DFT results

compound; space group; case; method; remark; thermoelectric power at 300 K and a carrier density of 1e+18 cm⁻³ [μV K⁻¹]; thermoelectric power at 300 K and a carrier density of 1e+19 cm⁻³ [μV K⁻¹]; thermoelectric power at 300 K and a carrier density of 1e+20 cm⁻³ [μV K⁻¹]; thermoelectric power at 300 K and a carrier density of 1e+21 cm⁻³ [μV K⁻¹]
In2TiO5; Pnma; holes; r²SCAN + spin-orbit coupling; The holes are so heavy that they may hop rather than move in bands, which the calculation assumes; 789; 591; 393; 198